Simulation summary

crystal, symmetry, case, theory, remark, result
Sc2Se2Te, Immm, -, vdW-DF3-opt2, doubtful, average electron effective mass 0.43 m₀
CsRbAuF6, "Cm, monoclinic", +3% (010) biaxial strain, r2SCAN meta-GGA, "doubtful: the average over energy may be far from the value at the Fermi level itself, and can even change the other way", density of states N(E) averaged over approximately E_F ± 0.2 eV 0.602 states/eV per atom
Ag2ZnGeS2Se2, "Fmm2, orthorhombic", -, r2SCAN meta-GGA, -, unit-cell parameter a 7.628 Å; lattice constant b 7.873 Å; cell parameter along the c axis 12.30 Å; D_calc 5.177 g/cm^3; average nearest-neighbor distance ⟨d_NN⟩ 2.369 Å
Rh5CuAl4, P4/mmm, -, r2SCAN meta-GGA, -, density of states N(E) averaged over approximately E_F ± 0.2 eV 0.277 states/eV per atom
CaYCuZn, "F-43m, cubic", -, GGA-PBEsol, -, θ_D from the mean sound velocity 293.7 K
HgBe4S5, "I-4m2, tetragonal", uniaxial strain ε = -2% along [110], PET-OMAD-S+D3(BJ) (machine-learned potential), -, atomic volume 15.4 Å3/atom
In2IClBr4, P1, -, HSE06+D3, -, average distance from I to its 2 nearest neighbors 2.860 Å
LiSr2NSe, "P4/mmm, tetragonal", -, TPSS, -, atomic volume 21.9 Å3/atom
AuAl, Pnma, -, HISS, doubtful: it relaxed to a cell whose proportions differ from the given one's by over 8%; without LO-TO splitting, highest Γ-point phonon frequency 358 cm⁻¹
Ge4As3PSe4, "P1, triclinic", -, HSE06+D3(BJ), -, atomic volume 22.8 Å3/atom
NbRu3Al2, "Cmmm, orthorhombic", -, r2SCAN meta-GGA, -, density of states N(E) averaged over approximately E_F ± 0.2 eV 0.310 states/eV per atom; polarization-averaged intraband plasma energy 4.310 eV; ρ_0λ averaged over transport directions 16.36 10⁻¹⁶ Ω m²
K2LuTlI6, "R3, rhombohedral", -, GGA-PBEsol, -, θ_D from the mean sound velocity 86.49 K
L12 PtPd3, -, -2% (001) biaxial strain, GGA-PBEsol, doubtful, ⟨v_F⟩ 2.630 10⁵ m/s
TiTaSb, "I4/mmm, tetragonal", -, PBEsol+DMFT, -, largest long-lived d-shell local moment in the paramagnetic state 0.228 Bohr magnetons; largest instantaneous d-shell magnetic moment 1.690 Bohr magnetons; mass enhancement m*/m 1.224
Li5NCl2, "Immm, orthorhombic", -, PET-OMAD-S (machine-learned potential), -, atomic volume 15.0 Å3/atom
Cs2HgBr3Cl, "Cm, monoclinic", -, HSE06 hybrid DFT, -, formation enthalpy -1.43 eV atom⁻¹